[r2SCAN on HSE06 geometries] HfO2 (Pca21), Ti on Hf's site next to Y on Hf's site, charge 0, spin 1/2, about C1 symmetry, nucleus: Hf with 7 O at 2.08 to 2.20 Å, 2.13 Å from the atom with the most spin (remark: a lower, rearranged state exists; the electron may be partly the host's own): N↑ − N↓ in the atom's Voronoi cell = -0.008 electrons